Computed values

| formula | system | method | IAO charge on As [e] | q_IAO(L-tartrate) [e] | hydroxo ligand charge q(OH) from IAO population analysis [e] | most positive IAO partial charge among the hydrogen atoms [e] |
|---|---|---|---|---|---|---|
| [As(C4H3O6)(OH)]⁻ dissolved in water | trigonal pyramidal, singlet, ligand bound by 1 alcohol O and 1 carboxyl O, protonated at alcohol O; ligand, in any protonation state: L-tartrate | ωB97M-V/SMD//B3LYP-D4 with no outer waters | 1.42 | -1.96 | -0.46 | 0.395 |